We ran RPBE ΔSCF on r²SCAN+rVV10 geometries on a C atom (bonded to 2 F and C, and to Ru of the surface; C-F 1.35 to 1.36 Å, C-C 1.44 Å, C-surface Ru 2.07 Å) of intact adsorbed hexafluorobutadiene on clean (0001) surface of ruthenium (coverage 0.99 per nm²) (remark: its lab check passed, but had no case like this) and found that its binding energy Eb of the carbon 1s level with respect to the Fermi energy after calibration to one experimental line is 287.71 eV. When a C atom (in C2H2; bonded to H and C, and to O of the surface) of reacted C2H2 (turned into C2H3O (with OH from the slab, on Si)) on α-cristobalite SiO2 (101) with silanol number αOH = 4.9 nm⁻² (single silanols) (coverage 0.61 per nm²) is calculated with r²SCAN ΔSCF on r²SCAN+rVV10 geometries (remark: its lab check passed, but had no case like this; other products may be lower), the C 1s binding energy (referenced to the vacuum level of the adsorbate-free surface, calibrated to one measured line) is 292.18 eV. When a C atom (bonded to 2 H and 2 C) of gaseous propane (C3H8) (isolated molecule) is calculated with r²SCAN ΔSCF on r²SCAN+rVV10 geometries, the C 1s BE (vs. E_vac, one-point calibration to experiment) is 290.67 eV, the C 1s binding energy shift relative to C bonded to 4 H in gas-phase CH4 is -0.17 eV, the C 1s XPS shift due to initial-state effects, relative to C with 4 bonded H neighbors in CH4 vapor is 0.42 eV and the final-state relaxation contribution to the C 1s chemical shift from carbon bonded to 4 hydrogen atoms in the free CH4 molecule is -0.59 eV. When a C atom (in a molecule with no bond to the surface; bonded to 3 C and Ru; one of 2 alike) of intact adsorbed Ru(EtCp)2 on clean NiAl(110) (coverage 1.08 per nm²) is calculated with r²SCAN ΔSCF on r²SCAN+rVV10 geometries (remark: its lab check passed, but had no case like this; the hole is probably overscreened in this small cell), the binding energy Eb of the carbon 1s level with respect to the Fermi energy after calibration to one experimental line is 284.64 eV. We ran RPBE ΔSCF on r²SCAN+rVV10 geometries on a C atom (bonded to 3 H and C; one of 3 alike) of intact adsorbed AlEt3 on bare Mo(110) (coverage 0.89 per nm²) (remark: its lab check passed, but had no case like this; at best metastable, as a reacted form is lower) and found that its binding energy Eb of the carbon 1s level with respect to the Fermi energy after calibration to one experimental line is 284.61 eV. We ran r²SCAN ΔSCF on r²SCAN+rVV10 geometries on a C atom (in a molecule with no bond to the surface; bonded to H, O and 2 C) of intact adsorbed iPrOH on dimerized Si(100) (2×1) fully covered by OH/H pairs, one per dimer, with the OH groups in line along one side of the row (coverage 0.85 per nm²) and found that its C 1s binding energy (referenced to the vacuum level of the adsorbate-free surface, calibrated to one measured line) is 290.94 eV. We ran PBEsol ΔSCF on r²SCAN+rVV10 geometries on a C atom (bonded to H and 2 N; C-N 1.33 to 1.34 Å) of intact adsorbed 1,2,4-triazole on OH-terminated m-HfO2(-111) (terminal OH: 2.3 nm⁻², bridging OH: 2.3 nm⁻²) (coverage 0.76 per nm²) (remark: its lab check passed, but had no case like this) and found that its C 1s binding energy (referenced to the vacuum level of the adsorbate-free surface, calibrated to one measured line) is 291.58 eV. We ran r²SCAN ΔSCF on r²SCAN+rVV10 geometries on a C atom (bonded to N and 3 C; one of 2 alike) of intact adsorbed SiH2(NHtBu)2 on bare α-Al2O3(0001) (coverage 0.73 per nm²) (remark: its lab check passed, but had no case like this; partly dissociated, with a bond stretched by over 18%; a bond of the surface opens) and found that its C 1s binding energy (referenced to the vacuum level of the adsorbate-free surface, calibrated to one measured line) is 291.11 eV. When a C atom (bonded to O and Ru) of intact adsorbed tricarbonyl(2,3-dimethylbutadiene)ruthenium on clean TiN(100) (coverage 0.86 per nm²) is calculated with r²SCAN ΔSCF on r²SCAN+rVV10 geometries (remark: its lab check passed, but had no case like this), the binding energy Eb of the carbon 1s level with respect to the Fermi energy after calibration to one experimental line is 286.47 eV. When a C atom (bonded to 2 H, C and Al) of intact adsorbed AlEt3 on bare Ir(111) (coverage 0.98 per nm²) is calculated with PBEsol ΔSCF on r²SCAN+rVV10 geometries (remark: its lab check passed, but had no case like this; partly dissociated, with a bond stretched by over 18%), the binding energy Eb of the carbon 1s level with respect to the Fermi energy after calibration to one experimental line is 283.44 eV. When a C atom (in C9H21O3Ti; bonded to H, O and 2 C; one of 3 alike) of the adsorbed product of the step N-H* + Ti(OiPr)4 → N-Ti(OiPr)3* + iPrOH on β-Si3N4(0001) surface with 6.0 NH2 and 6.0 NH groups per nm² (coverage 0.67 per nm²) is calculated with PBEsol ΔSCF on r²SCAN+rVV10 geometries (remark: its lab check passed, but had no case like this; the product may have lower forms), the C 1s binding energy (referenced to the vacuum level of the adsorbate-free surface, calibrated to one measured line) is 290.79 eV. When a C atom (bonded to 2 C and 2 Co) of intact adsorbed dicobalt hexacarbonyl tert-butylacetylene on bare a-InGaZnO4 (coverage 0.86 per nm²) is calculated with r²SCAN ΔSCF on r²SCAN+rVV10 geometries (remark: its lab check passed, but had no case like this; one small patch, and a learned potential made the glass), the C 1s binding energy (referenced to the vacuum level of the adsorbate-free surface, calibrated to one measured line) is 290.25 eV.